compound, symmetry, case, functional, remark, result
ZrAl2Sn, No. 25, "+2% uniaxial strain along [100], other dimensions held", DFT-PBE, -, mean nearest-neighbor separation 2.980 Å; smallest first-neighbour distance of aluminum 2.962 Å; maximum first-shell bond length around aluminum 3.139 Å
ordered Cd0.5Zn0.5Se0.5Te0.5, No. 25, -0.8% biaxial strain in the (100) plane, SevenNet-l3i5+D3(BJ) (machine-learned potential), without LO-TO splitting, highest Γ-point phonon frequency 196 cm⁻¹